Simulation summary

[HSE06] Tl3NSe2S [Cm] (remark: doubtful: it includes the strain energy of another functional's geometry): Tl3NSe3–Tl3NS3 mixing energy (R3m endmembers as reference) = -0.485 meV atom⁻¹